Calculated properties

Within HSE06-D3(BJ)//r²SCAN+rVV10, the reaction O-BCl2* + H2O + H2O → O-BCl(OH)* + HCl + H2O (co-reactant's ligand exchange; following O-H* + BCl3 → O-BCl2* + HCl; the grafted B is bonded to one O of the surface) on α-cristobalite SiO2(101) with 4.9 single silanols per nm² (1.63 nm² cell) (remark: r2SCAN+rVV10 missed its lab check on barriers) is found to have a surface reaction barrier from the adsorbed reactant, E_act of 0.30 eV, a transition-state energy relative to the separated reactants of -1.36 eV, a reverse barrier from the adsorbed products of 0.11 eV and a ΔE‡_overall, largest rise from any state to a subsequent one, desorption step included of 1.19 eV.

Within RPBE//r²SCAN+rVV10, the ligand transfer O* + CF4 → O-CF3* + F*, which hands F to a top Mo atom (originally bonded to 6 O) on bare (010) surface of α-MoO3 (1.29 nm² cell) (remark: not checked against measurements; the slab may be too thin) is found to have a forward activation barrier starting from the adsorbed reactant of 3.35 eV, a transition-state energy relative to the separated reactants of 3.64 eV, a barrier height for the reverse reaction of 2.32 eV and an overall activation energy, taken as the largest climb from any state to a later one of 3.64 eV.

Within HSE06-D3(BJ)//r²SCAN+rVV10 with a ωB97M-V cluster correction, the reaction Si3H8(g) → Si2H5* + SiH3* (dissociative adsorption) at the two atoms of one dimer (bare Ge and bare Ge) on Cl-terminated Ge(001)-(2×1) except at the reaction site (2.56 nm² cell) (remark: r2SCAN+rVV10 missed its lab check on barriers; one fragment hasn't reached its own site) is found to have a surface reaction barrier from the adsorbed reactant, E_act of 0.29 eV, a transition-state energy relative to the separated reactants of -0.70 eV and an overall reaction barrier, maximum energy rise from any state to a subsequent state of 0.29 eV.

The reaction Hf(OiPr)4 → C12H27HfO4* + H* (by C-H scission, with the H going to the surface's N; Hf(OiPr)4 = tetraisopropoxohafnium) on bare TiN(100) (1.78 nm² cell) was studied in RPBE//r²SCAN+rVV10 (remark: r2SCAN+rVV10 missed its lab check on barriers), where its ETS − EIS, with the adsorbed state as initial state (IS) equals 1.47 eV and its transition-state energy relative to the separated reactants equals 1.83 eV.

Within HSE06-D3(BJ)//r²SCAN+rVV10, the reaction PH* → P* + H* (decomposition of an adsorbed fragment; the group's H moves to a surface Ge atom that is bonded to its site) bridging neighbouring atoms of two dimers in one row (Si and Si) on otherwise clean 2×1 surface of fully strained Si0.5Ge0.5(001) on Si, in-plane strain −2.0% (2.36 nm² cell) (remark: r2SCAN+rVV10 missed its lab check on barriers; one random arrangement of the alloy; the reference surface relaxed to a lower form) is found to have an activation energy of 1.36 eV and a reverse activation barrier Ea(rev) of 0.88 eV.

Within rev-vdW-DF2//r²SCAN+rVV10, the reaction O-H* + Ru(tmm)(CO)3 → O-Ru(CO)3(tmm·H)* (Ru(tmm)(CO)3 = tricarbonyl(trimethylenemethane)ruthenium) on NH2/OH/NH-terminated amorphous Si2N2O (1.7, 3.4 and 3.4 groups/nm², respectively) (1.18 nm² cell) (remark: r2SCAN+rVV10 missed its lab check on barriers; its edge-sharing tetrahedra may be unusually reactive; one patch of a glass that a learned potential made; the slab has a lower form) is found to have an ETS − EIS, with the adsorbed state as initial state (IS) of 1.04 eV and a transition-state energy relative to the separated reactants of 0.41 eV.

Within HSE06-D3(BJ)//r²SCAN+rVV10, the reaction SiH2I2(g) → SiH2I* + I* (dissociative adsorption; the two halves go to neighbouring atoms of two dimers in one row) at whichever two nearby dimer atoms give the lowest path (bare Si and bare Si) on unpassivated, adsorbate-free Si(001) surface, 2×1 (2.36 nm² cell) (remark: r2SCAN+rVV10 missed its lab check on barriers; a lower path may exist; a state with two lone dangling bonds may have a lower, spin-polarized form) is found to have a surface reaction barrier from the adsorbed reactant, E_act of 0.15 eV, a transition-state energy relative to the separated reactants of -0.92 eV, a reverse activation barrier Ea(rev) of 2.25 eV and an overall reaction barrier, maximum energy rise from any state to a subsequent state of 0.15 eV.

The etch step HBr(g) → Br (on 1 Ti) + H (on 1 O) (HBr splitting its H-Br bond, starting over Ti and O) on bare TiO2-terminated tetragonal SrTiO3(001) (1.21 nm² cell) was studied in r²SCAN+rVV10 (remark: not checked against measurements; no saddle was found), where its ΔE‡ relative to the initial state equals 0.00 eV.

Within RPBE//r²SCAN+rVV10, the reaction Mo(NtBu)2(NMe2)2 → Mo(NtBu)(NMe2)2* + NtBu* (Mo(NtBu)2(NMe2)2 = bis(tert-butylimido)bis(dimethylamido)molybdenum) on bare C54-TiSi2(001) (1.57 nm² cell) (remark: r2SCAN+rVV10 missed its lab check on barriers; a lower path may exist; includes a rearrangement of the surface; other bonds change too; the adsorbed molecule has a nearly broken bond; the slab has a lower form) is found to have an ETS − EIS, with the adsorbed state as initial state (IS) of -0.30 eV.

Within optB88-vdW//r²SCAN+rVV10, the reaction O-H* + MoO2Cl2 → O-MoOCl2(OH)* on hydroxylated m-ZrO2(-111), bridging OH coverage 4.5 nm⁻² (1.33 nm² cell) (remark: r2SCAN+rVV10 missed its lab check on barriers; includes a rearrangement of the surface) is found to have an ETS − EIS, with the adsorbed state as initial state (IS) of 1.17 eV.

Within r²SCAN+rVV10, the reaction [C5H4N]* + MoO2Cl2 → Cl* + [C5H4N]MoO2Cl* at a full inhibitor layer of pyridine (bound by pyridine → C5H4N* + ½ H2; 4.7 per nm²) on bare Cu(111) (1.48 nm² cell) (remark: not checked against measurements; from a constrained structure, not a true saddle; the adsorbed precursor is ionized, so this holds only at about one per cell) is found to have an ETS − EIS, with the adsorbed state as initial state (IS) of 1.53 eV.

Within optB88-vdW//r²SCAN+rVV10, the reaction [C2H3O2]* + Hf(MeCp)2Me(OMe) → Me* + [C2H3O2]Hf(MeCp)2(OMe)* (Hf(MeCp)2Me(OMe) = methoxo(methyl)bis(methylcyclopentadienyl)hafnium) at a full inhibitor layer of acetic acid (bound by AcOH → C2H3O2* + ½ H2; 7.4 per nm²) on bare W(110) slab (1.48 nm² cell) (remark: not checked against measurements; from a constrained structure, not a true saddle; its electronic state is in doubt) is found to have an ETS − EIS, with the adsorbed state as initial state (IS) of 6.93 eV.